DFT results

DFT (PBEsol) predicts that orthorhombic Na2LiTe3 [Cmcm] has an electronic density of states near the Fermi level (within about 0.4 eV) of 0.348 states/eV per atom.